DFT results

the aqueous cleavage of the Si-N bond of Si(NHSiH3)2F-NHSiH3 (a cluster model of silicon nitride) by HF2⁻, 3 further explicit waters, etchant at 1 mol/L, associative path by LC-ωPBE-D3(BJ)/SMD//B3LYP-D4 (remark: this method missed its lab check) -> Gibbs free energy of the reactant complex relative to the separated reactants at 25 °C 26.6 kJ mol⁻¹, Gibbs free energy change at 25 °C from the separated reactants to transition state 1 (Si-F bond-forming step) 48.3 kJ mol⁻¹, G(first intermediate, adduct) − G(separated reactants) at 25 °C 18.9 kJ mol⁻¹, ΔG‡ of TS2 (2 H transfers) measured from the separated reactants at 25 °C 34.2 kJ mol⁻¹, Gibbs free energy change from the separated reactants to the second intermediate, an adduct, at 25 °C 4.2 kJ mol⁻¹, Gibbs energy ΔG of the Si–N bond-breaking transition state TS3 at 25 °C referenced to infinitely separated reactants 23.3 kJ mol⁻¹
single gas-phase pair of neutral Pt and Pb atoms, lowest electronic state found, relative to the separate atoms by scalar-relativistic MP2 (remark: not checked against measurements; lacks spin-orbit coupling, which matters here) -> interatomic potential at 2 Å -1.596 eV, interatomic potential at 2.2 Å -4.210 eV
an isolated pair of neutral Fe atoms, lowest electronic state found, head-on collision, by centre-of-mass energy by scalar-relativistic Hartree-Fock (remark: not checked against measurements) -> r_min(E = 3 eV) 1.988 Å, r_min(E = 10 eV) 1.572 Å, r_min(E = 30 eV) 1.213 Å, r_min(E = 100 eV) 0.916 Å, r_min(E = 300 eV) 0.704 Å, r_min(E = 1000 eV) 0.515 Å
gas-phase decomposition of the Se(OH)2⁻ anion to OH⁻ and neutral Se(OH) by ωB97M-V//ωB97X-D3(BJ) (remark: not checked against measurements) -> dissociation energy at 0 K 1.78 eV
alpha-cristobalite SiO2 (101) surface carrying 4.9 × 10¹⁴ single silanols/cm², band of the O-H stretch of weakly hydrogen-bonded OH bonded to Si (the higher in wavenumber of 2 such; one mode per cell) at the reacting site before the step O-HfCl3* + NH3 → O-HfCl2(NH2)* + HCl (earlier: HfCl4 binds at O-H and loses Cl as HCl), 1.6 nm² cell by rev-vdW-DF2 (remark: such values missed their lab check in r2SCAN+rVV10) -> harmonic vibrational frequency 3642 1/cm
product complex of the gas-phase ligand exchange Ti(N(CH3)2)4 + AlH3 → TiH(N(CH3)2)3 + AlH2(N(CH3)2), singlet by r²SCAN-D4//ωB97X-D3(BJ) (remark: not checked against measurements) -> enthalpy relative to the separated reactants at 298 K -144.3 kJ mol⁻¹
the gas-phase reaction Sn(dmamp)2 + NH3 → Sn(NH2)(dmamp) + Hdmamp, dmamp: 1-dimethylamino-2-methyl-2-propoxo by ωB97M(2)//PBE0-D3(BJ) (remark: not checked against measurements) -> enthalpy of reaction at 298 K 87.1 kJ mol⁻¹
dissociation of adsorbed SiH2Cl2 into SiHCl2* and H* on Si-terminated Mo5Si3(110) by RPBE//rev-vdW-DF2 (remark: the barrier may be too low, as DFT didn't follow the whole path; it probably has a faster way to split) -> transition-state energy relative to the adsorbed reactant 0.00 eV, transition-state energy relative to the gas-phase reactant -0.47 eV
the gas-phase protolysis SiH2Cl2 + H2O2 → SiH2ClOOH + HCl by ωB97M-V//ωB97X-D3(BJ) -> Eckart tunnelling factor κ at 100 °C for the highest TS 1.1, Eckart tunnelling factor κ at 200 °C for the highest TS 1.1, Eckart tunnelling factor κ at 300 °C for the highest TS 1, Eckart tunnelling factor κ at 400 °C for the highest TS 1
TiSi2 [Fddd], C trapped at a vacancy of Si, C next to 3 Si and 1 Ti by r2SCAN -> C vibrational energy ħω (lowest of three modes, frozen host lattice) 38 meV, energy quantum of the second-highest of the three localised carbon vibrations with the host held fixed 59 meV, energy of the highest of the three local vibrational modes of C in a frozen host lattice 75 meV
pristine Cu(111), reaction Hf(NMe2)4 → Hf(NMe2)3* + NMe2* (Hf(NMe2)4 = tetrakis(dimethylamido)hafnium) at a full inhibitor layer of pyrrole (bound by pyrrole → C4H4N* + ½ H2; 4.0 per nm²), 1.48 nm² cell by r²SCAN+rVV10 (remark: the inhibitors move aside, over an unknown barrier) -> net Bader charge of the reacting Hf atom at the TS 2.48 e, net Bader charge of the reacting N atom at the TS -1.08 e
amorphous In-Ga-Zn-O (In:Ga:Zn = 10:1:1), In atom (neighbours O at 2.08, 2.19, 2.23, 2.27 and 2.34 Å; H at 1.84 Å; nearest metal In at 3.25 Å; 1.84 Å from the defect) at interstitial H (charge -1; as H on metal; nearest metals In at 1.8 Å, In at 2.1 Å, In at 2.8 Å, In at 2.8 Å and In at 2.8 Å) by HSE06 ΔSCF on r²SCAN geometries (remark: not checked against measurements; a learned potential made the glass; usually not the lowest form at this charge; without the cell's charged background, about 0.2 eV higher per unit of positive charge) -> In 3d XPS binding energy shift vs. the mean over In atoms in the defect-free film -0.03 eV
amorphous In-Zn oxide (In:Zn = 1:2), Zn atom (with a share of the trapped electrons; neighbours O at 1.92, 1.96 and 2.02 Å; nearest metal In at 2.67 Å; 1.98 Å from the defect) at an O vacancy (charge 0; the missing O was bonded to 2 In and 2 Zn; nearest metals In at 2.0 Å, Zn at 2.0 Å, Zn at 2.1 Å, In at 2.4 Å and Zn at 3.4 Å) by HSE06 ΔSCF on r²SCAN geometries (remark: not checked against measurements; a learned potential made the glass; it may ionize in a larger cell) -> Zn 2p XPS binding energy shift vs. the mean over Zn atoms in the defect-free film -0.17 eV
pristine Mo(110), reaction [C4H9S]* + Mo(CO)6 → [C4H9S]Mo(CO)5* + CO at a full inhibitor layer of butanethiol (bound by BuSH → C4H9S* + ½ H2; 5.9 per nm²), less one molecule per cell,, 1.54 nm² cell by optB88-vdW//r²SCAN+rVV10 (remark: not checked against measurements; from a constrained structure, not a true saddle) -> apparent activation energy relative to the separated reactants 2.09 eV, activation energy from the adsorbed state 2.58 eV
SiHOH(a) → OH(a) + SiH(a) on the ruthenium (0001) surface by harmonic transition-state theory on r²SCAN+rVV10//rev-vdW-DF2 (remark: the same calculation in rev-vdW-DF2 missed its lab check on barriers; the barrier may be far too high, as the path may not begin at the reactant's lowest pose) -> base-10 logarithm of the per-site reverse rate constant in s⁻¹ at 300 °C and unit coverages 7.5
diamond cubic Si [Fd-3m], palladium–hydrogen defect pair (Pd(Si)–H(i)), net spin 1 μB at charge 0 and 0 μB at charge -1 by HISS (remark: the spin is unsure; this method missed its lab check) -> (0/-) level relative to the valence band maximum 1.04 eV, (0/-) level's depth below the conduction band minimum 0.39 eV
amorphous In-Ga-Zn oxide (In:Ga:Zn = 2:2:1), O atom (bonded to 1 In and 2 Ga; to 2 In and 2 Ga without the defect; 1.44 Å from the defect) at interstitial H (charge +1; as a hydroxyl; nearest metals Ga at 2.5 Å, Ga at 2.5 Å, In at 2.6 Å, Ga at 2.7 Å and In at 3.1 Å) by r2SCAN (remark: such values missed their lab check; a learned potential made the glass) -> ¹⁷O C_Q 2.16 MHz, quadrupolar asymmetry parameter η_Q 0.20
amorphous In2O3, In atom (bonded to 5 O; 3.91 Å from the defect) at an O vacancy holding one H (charge +1; as H on metal; the missing O was bonded to 3 In; nearest metals In at 2.1 Å, In at 2.3 Å, In at 3.1 Å, In at 3.7 Å and In at 3.9 Å) by HSE06 on r²SCAN geometries (remark: such values missed their lab check, which had only other elements; a learned potential made the glass; includes a lasting rearrangement of the glass) -> ¹¹⁵In quadrupole coupling C_Q (eQV_zz/h) -237 MHz
wurtzite AlN [P63mc], vacancy of N, net spin 1 μB at charge 0 and 0 μB at charge -1 by HSE06 (remark: the spin is unsure) -> (0/-) level relative to the valence band maximum 4.76 eV, (0/-) level's depth below the conduction band minimum 0.83 eV
a shorted capacitor of polar (Pca21) Hf0.5Zr0.5O2 (001) between Ti-ended TiN(111) electrodes, 8 cation planes thick, ordered alloy, at -2% biaxial strain, rock-salt TiN strained to fit the film, abrupt single-domain model, polarization counted from cubic fluorite by PBEsol on r²SCAN+rVV10 geometries (remark: the same calculation in r2SCAN+rVV10 missed its lab check; includes any change in the interface's bonding) -> switching-induced shift of the electron injection barrier (P away from minus toward the electrode) 0.37 eV
AlMe2Cl adsorbed on graphite(0001), coverage 0.77 per nm², intact by r²SCAN+rVV10 -> shortest non-bonded adsorbate Al to surface C distance 3.11 Å, largest-magnitude change in Al-Cl bond length on adsorption (signed) 0.012 Å
gaseous BCl(OH)2, name: chlorodihydroxyborane by ωB97X-D3(BJ) -> boron–chlorine distance 1.792 Å, B(center)–O(ligand) distance 1.354 Å, θ_Cl-B-O 120 degrees, bond angle ∠(O–B–O) 119 degrees
one K atom on free-standing monolayer 1H-MoSe2 with two neighbouring empty Se columns by rev-vdW-DF2 on r²SCAN+rVV10 geometries (remark: not checked against measurements) -> cross-layer diffusion barrier starting at the landing site 1.71 eV
reaction Ru(CO)3* → Ru(CO)2* + CO* on Ru/Si-terminated CsCl-type RuSi(110) by r²SCAN+rVV10//rev-vdW-DF2 (remark: this method puts whole depositions too far uphill) -> energy change of the surface reaction, each species adsorbed on its own -0.27 eV